Computed values

Q: What does vdW-DF-cx give for tetragonal USi2 in No. 141?
A: The spin moment of U is 1.58 μB.